| compound | symmetry | system | theory | result |
|---|---|---|---|---|
| Na3LiWO5 | P-1 | (110) slab, t_film = 8.7 Å | HSE06 hybrid DFT | calculated min. direct gap 5.044 eV |
| Cu2CdSnS2Se2 | Fmm2 | Te replacing Se (TeSe), substitution level 1/8 | r2SCAN meta-GGA | ΔE_sub 0.58 eV |